Computed values

HSE06 hybrid DFT predicts that the N_O-F_O associate in indium gallium zinc oxide (space group P2/m) (Ga and Zn ordered in rows, charge +1, spin 1/2, on the O site with 2 Ga and 2 Zn at a mean 2.03 Å and the O site with 3 In and 1 Zn at a mean 2.12 Å, about Cs symmetry, nucleus: Zn with 3 O at 1.94 to 2.15 Å, 1 N at 1.95 Å and 1 F at 2.20 Å, 1.95 Å from the atom with the most spin) (remark: the isotropic part lacks core polarization) has a zinc-67 hyperfine interaction along the principal axis of weakest coupling of -25.5 MHz, a ⁶⁷Zn principal hyperfine coupling constant (intermediate in magnitude) of -27.3 MHz and a ⁶⁷Zn HFC tensor eigenvalue of greatest magnitude of -30.7 MHz.